Simulation summary

substitutional Cl at the O site in a-InGaZnO with In:Ga:Zn = 1:1:4 | DFT-HSE06 (remark: a learned potential made the glass; not checked against measurements; some of its traps are shallow in r2SCAN, and may ionise in a larger cell) | standard deviation over sites of the transition level (+1/-1): 0.26 eV